Si dangling bond (two O neighbors and one Si neighbor) near the interface between SiO2 and Si0.75Ge0.25(110) pseudomorphically strained to Si, 1.4 Å into the amorphous SiO2 from interface 1, total charge 0, reaction: Si-F + H2O → Si-OH + HF | HSE06 (remark: one path at one site in one model; an end point may not be fully relaxed; not checked against measurements) | transition-state energy E_TS referenced to the isolated neutral passivated dangling bond and H2O(g): 1.28 eV | FS energy vs. lone neutral passivated center and H2O(g): 0.31 eV
SiO2 on Si0.5Ge0.5(001) strained to the silicon lattice, Si dangling bond (backed by two Si and one Ge, a centre of the Pb family) near the interface, 0.9 Å into the Si0.5Ge0.5 from interface 1, total charge 0, reaction: Si-F + H2O → Si-OH + HF | RPBE (remark: one path at one site in one model; not checked against measurements) | transition-state energy E_TS referenced to the isolated neutral passivated dangling bond and H2O(g): 1.44 eV | FS energy vs. lone neutral passivated center and H2O(g): 0.61 eV
near-interface As dangling-bond trap with Al, Ga and In back bonds (one of each) for Al2O3 on As-terminated In0.5Ga0.5As(001), 1.1 Å into the In0.5Ga0.5As from interface 1, the upper As-terminated (001) face of In0.5Ga0.5As against Al2O3, total charge 0, reaction: As-H + H2O → As-OH + H2 | RPBE (remark: one path at one site in one model; an end point may not be fully relaxed; may include a change elsewhere in the stack; more than one step, with one saddle converged; not checked against measurements) | transition-state energy E_TS referenced to the isolated neutral passivated dangling bond and H2O(g): 2.40 eV